Calculated properties

compound & case & functional & remark & ¹⁷O NMR quadrupolar coupling parameter C_Q [MHz] & quadrupolar asymmetry \\
\hline
amorphous InGaZnO4 of low density (5.24 g/cm³) & O atom (bonded to 2 In and 1 Ga; 2.68 Å from the defect) at an O vacancy (charge 0; the missing O was bonded to 2 In and 1 Ga; nearest metals In at 2.4 Å, In at 2.5 Å, Ga at 3.1 Å, Ga at 3.4 Å and In at 3.5 Å) & r2SCAN & such values missed their lab check; a learned potential made the glass & 3.89 & 0.72 \\